First-principles data

monoclinic Sr2Mg2Rh (P21/m); DFT (r2SCAN); density 3.44 g/cm³; energy above competing phases -2 meV/atom; cohesive energy 2.76 eV/atom; states at Fermi level 0.50 per eV per atom
hexagonal ZnThN2 (P63/mmc); DFT (r2SCAN); density 7.40 g/cm³; energy above competing phases -36 meV/atom; cohesive energy 5.37 eV/atom
ScTiMoN (R3m); DFT (r2SCAN); density 5.99 g/cm³; energy above competing phases 287 meV/atom; cohesive energy 5.65 eV/atom; states at Fermi level 0.73 per eV per atom
tetragonal silver(I) iodide; r2SCAN+D4; density 6.13 g/cm³; energy above competing phases -84 meV/atom; vs observed: AgI (phase not stated): density = 5.62 g/cm³
orthorhombic CaMgCd (Imma); DFT (PBEsol); density 3.85 g/cm³; states at Fermi level 0.65 per eV per atom
hexagonal TlFe3Te3 (P63/m), no spin; r2SCAN+rVV10; density 8.25 g/cm³; cohesive energy 3.31 eV/atom; states at Fermi level 1.011 per eV per atom
hexagonal LiIr2Be (P-6m2); DFT (r2SCAN); density 13.43 g/cm³; energy above competing phases 74 meV/atom; cohesive energy 5.25 eV/atom; states at Fermi level 0.50 per eV per atom
tetragonal Li4SnSb3 (P4/mmm); r2SCAN+rVV10; density 5.01 g/cm³; energy above competing phases 63 meV/atom; cohesive energy 2.72 eV/atom; states at Fermi level 0.24 per eV per atom